Computed values

Q: What does DFT (PBEsol) give for CdLiCsO$_{2}$ (C2/m)?
A: The mean electronic relative permittivity is 4.193 and the long-wavelength refractive index (mean over directions) is 2.048.

Task: estimate the DFT (PBEsol) result for the (110) facet of AlPtCoIr (P4mm) (5.9 Å film).
Answer: density of states within about 0.2 eV of the Fermi level 1.055 states/eV per atom, spin polarisation near the Fermi level -49.50 % and largest spin moment on one atom 1.977 μB

Task: estimate the r2SCAN meta-GGA result for a neutral vacant nickel site (Va$_{Ni}$) (site 1 of 4) in InNi$_{8}$Ca$_{3}$ (R3m) (36-atom cell).
Answer: mean outward shift of the defect site's first shell of neighbours 0.069 Å and largest shift of a host atom 0.227 Å

Q: What does DFT (PBEsol) give for the (110) facet of Au$_{3}$Hf$_{2}$ (P4/nmm) (9.9 Å film)?
A: The density of states within about 0.2 eV of the Fermi level is 0.490 states/eV per atom.